DFT results

Calculations on Ti_C in diamond (C) (electrically neutral) with PBEsol (remark: from a small supercell, whose images affect the defect strongly) yield an on-site spring constant k_min of titanium in the most compliant direction of 20.7 eV/Å², an on-site force constant of Ti along the intermediate principal axis of 57.1 eV/Å² and a largest eigenvalue of the on-site force-constant matrix of Ti of 57.1 eV/Å².

Calculations on Ti_Si in beta-Si3N4 (electrically neutral) with r²SCAN yield an on-site spring constant k_min of titanium in the most compliant direction of 27.7 eV/Å², an on-site force constant of Ti along the intermediate principal axis of 32.6 eV/Å² and a largest eigenvalue of the on-site force-constant matrix of Ti of 39.0 eV/Å².

Calculations on Ti_Ga in alpha-Ga2O3 (R-3c) (net charge +1 e) with r²SCAN yield an on-site spring constant k_min of titanium in the most compliant direction of 21.6 eV/Å², an on-site force constant of Ti along the intermediate principal axis of 25.3 eV/Å² and a largest eigenvalue of the on-site force-constant matrix of Ti of 25.3 eV/Å².

Calculations on Ti on Al's site in zinc-blende AlP (F-43m) (charge +1) with HSE06 yield an isotropic on-site force constant of Ti of 13.8 eV/Å².